| compound | space group | system | theory | result |
|---|---|---|---|---|
| cubic TmAg2In | Fm-3m, #225 | - | PBE+U | density of states within about 0.2 eV of the Fermi level 2.327 states/eV per atom; mean Fermi velocity 1.590 10⁵ m/s; spin polarisation near the Fermi level -79.47 %; largest spin moment on one atom 1.397 μB |
| Co5Pd | R32 | - | EAM (force field) | shear modulus (Hill average) 56.78 GPa; Young's modulus (Hill average) 154.5 GPa; elastic constant C11 253.5 GPa; elastic constant C12 163.3 GPa; elastic constant C13 128.0 GPa; elastic constant C33 316.2 GPa |
| monoclinic Ti2CuAl3 | Cm, #8 | - | DFT (PBEsol) | density of states within about 0.2 eV of the Fermi level 0.738 states/eV per atom |
| orthorhombic BaSrHfTiO6 | Pmmm, #47 | -3% uniaxial deformation along [001] | PBE+U | energy relative to the unstrained cell 10.48 meV/atom; uniaxial stress, positive in tension -8.285 GPa |
| monoclinic Sc2Ti2O7 | C2/m, #12 | biaxially strained by +0.75% in the (010) plane | DFT (PBEsol) | electron effective mass 2.89 electron masses |
| GaAl2As2P | Cm | +3.6% uniaxial strain along [100] | DFT (PBE) | hole mass (harmonic mean over directions) 0.211 m_e; energy relative to the unstrained cell 11.04 meV/atom; uniaxial stress, positive in tension 4.308 GPa |
| Bi3SbTe6 | - | two-dimensional structure, in-plane εxx = εyy = +0.8% | MS2 | ionization energy 5.3 eV |
| Ta2Nb2CuAgAl10 | I4/mmm | +2% biaxial strain in the (001) plane | DFT (PBE) | strain normal to the (001) plane -1.399 % |
| trigonal Cd2ZnS2Se | P3m1, #156 | - | Stillinger-Weber (force field) | shear modulus (Hill average) 37.76 GPa; Young's modulus (Hill average) 95.28 GPa; elastic constant C11 120.1 GPa; elastic constant C12 42.93 GPa; elastic constant C13 37.41 GPa; elastic constant C33 124.1 GPa |
| monoclinic ordered MoS0.25Se1.75 | Pm, #6 | biaxially strained by -1.5% in the (001) plane | PBE+D3(BJ) | volume 19 Å³ per atom |
| monoclinic GaB3N3P | Cm, #8 | - | MACE-MPA-0+D3(BJ) (machine-learned potential) | bulk modulus 83 GPa |
| hexagonal Cr4AlSnC2 | P-6m2, #187 | - | DFT (PBEsol) | formation energy -0.1 eV per atom |